When body-centered cubic V (110) on a cubic LaPb₃ (110) substrate is calculated with r²SCAN+rVV10, the separation work is 2.30 J m-2, the smallest cross-interface atomic separation is 2.70 Å and the contact potential difference Φ(V) − Φ(LaPb₃) is 0.98 eV.
We ran HSE06 with spin–orbit coupling on Si0.59375Ge0.34375Sn0.0625/Ge on Ge(110) and found that its CBO (Ge − Si₀.₅₉₃₇₅Ge₀.₃₄₃₇₅Sn₀.₀₆₂₅) is 0.160 eV, its VBO (Si₀.₅₉₃₇₅Ge₀.₃₄₃₇₅Sn₀.₀₆₂₅ − Ge) is -0.341 eV, its calculated Eg(Si₀.₅₉₃₇₅Ge₀.₃₄₃₇₅Sn₀.₀₆₂₅) is 0.897 eV and its calculated Eg(Ge) is 0.716 eV.